Calculated properties

Compound; Space group; Case; Functional; Remark; (3+/2+) level relative to the valence band maximum [eV]; (3+/2+) level's depth below the conduction band minimum [eV]
In6WO12; R-3; W_In center; HSE06; further charges may be stable; 2.94; 0.82